Computed values

C20H8N2S4 [P21] by r2SCAN+rVV10 shifted to the HSE06 gap → n (λ = 589 nm, E nearly ⊥ ab) 2.11, refractive index for 589 nm light polarised parallel to the b-axis 2.15, 589 nm refractive index along an indicatrix axis inclined at 7° to a 2.94
orthorhombic Rb2Co3S4 (rubidium cobalt sulfide) [Ibam, No. 72] by DFT (r2SCAN) → B/G 1.79, P-wave velocity VP 3.91 km s⁻¹, vt 2.21 km s⁻¹, Debye-averaged speed of sound 2.46 km s⁻¹, TD 258 K, minimal lattice thermal conductivity (k_min) 0.58 W/m-K
Ti2ReZn [P4/mmm] by DFT (r2SCAN) → electric field gradient Vzz at Ti 0.42 ×10²¹ V/m², η of the EFG at Ti 0.00, magnitude of CQ(Ti) 2.53 MHz, highest Ti NQR frequency 0.542 MHz, electric field gradient Vzz at Re 14.7 ×10²¹ V/m², η of the EFG at Re 0.00
tetragonal In15GaBi4 intermetallic [P4/mmm, No. 123] by r2SCAN+rVV10 → ε1 at 633 nm -29, imaginary relative permittivity (2nk) at 633 nm 24
trigonal Ba2PdPtO6 (barium palladium platinum oxide) [P-3m1, No. 164] by DFT (r2SCAN) → magnitude of CQ(O) 8.37 MHz, highest O NQR frequency 2.50 MHz
NbNiB3 [Cmcm] by DFT (r2SCAN) → plasma energy 3.78 eV, root-mean-square Fermi velocity 3.12 ×10⁵ m/s, electrical resistivity times electron MFP 14.1 ×10⁻¹⁶ Ω m², min. plasma freq. 3.35 eV, maximum plasma frequency 4.07 eV, resistivity scaling figure of merit ρλ for the best axis 12.8 ×10⁻¹⁶ Ω m²
tetragonal Mg3NiPd2 intermetallic [P4/mmm, No. 123] by DFT (r2SCAN) → μ_Ni 0.31 μB
hexagonal Y10RuAg3 intermetallic [P63/mmc, No. 194] by DFT (r2SCAN) → DOS at EF 0.87 per eV per atom
BaCaSn2Cl8 [P-1] by r2SCAN+rVV10 → n(Ba 5p) per atom summed over filled states 6.0, VBM-referenced center of mass of the occupied Ba 5p partial DOS -11.63 eV, n(Sn 5s) per atom summed over filled states 1.9, VBM-referenced center of mass of the occupied Sn 5s partial DOS -4.18 eV, n(Sn 5p) per atom summed over filled states 1.4, n(Cl 3p) per atom summed over filled states 5.6
rhombohedral CuAu6Zn8 intermetallic [R-3, No. 148] by DFT (r2SCAN) → ε2 at 0.5 eV excluding the intraband (Drude) term 54, ε2 at 0.75 eV excluding the intraband (Drude) term 35, ε2 at 1 eV excluding the intraband (Drude) term 26, ε2 at 1.25 eV excluding the intraband (Drude) term 16, ε2 at 1.5 eV excluding the intraband (Drude) term 11, ε2 at 2 eV excluding the intraband (Drude) term 14
monoclinic Ru2As3 (ruthenium arsenide) [C2/m, No. 12] by DFT (r2SCAN) → small-sphere absorption in water over the 400–700 nm range 9.0 μm²/μm³, small-sphere absorption in water over the 700–1350 nm range 3.9 μm²/μm³
hexagonal Ba2PdCuP2 (barium palladium copper phosphide) [P-6m2, No. 187] by DFT (r2SCAN) → plasma energy 3.26 eV, root-mean-square Fermi velocity 6.53 ×10⁵ m/s, electrical resistivity times electron MFP 31.8 ×10⁻¹⁶ Ω m², min. plasma freq. 0.18 eV, maximum plasma frequency 3.99 eV, resistivity scaling figure of merit ρλ for the best axis 21.2 ×10⁻¹⁶ Ω m²